## BaMg4Pt (Cmcm)
r2SCAN+rVV10, from the optical spectrum results
Drude plasma energy ħω_p: 3.69 eV